Calculated properties

Calculations on the OH adsorption complex on clean Ta(110) (non-dissociative adsorption, θ = 0.81 nm⁻²) with rev-vdW-DF2 (remark: at best metastable, as a reacted form is lower in r2SCAN+rVV10) yield a minimum O-Ta distance between adsorbate O and surface Ta of 2.21 Å.
Calculations on CH<sub>3</sub>CH(CH<sub>3</sub>)OH ligand detachment from Ti(CH<sub>3</sub>CH(CH<sub>3</sub>)OH)(NH<sub>2</sub>)* to give Ti(NH<sub>2</sub>)* and CH<sub>3</sub>CH(CH<sub>3</sub>)OH* on the N/Ti termination of TiN(100) with harmonic transition-state theory on RPBE//rev-vdW-DF2 (remark: only an estimate, as no saddle converged; a reactant or product has no intact minimum) yield a log10(k<sub>rev</sub>/s⁻¹) at 300 °C, per site at unit coverages of 10.7.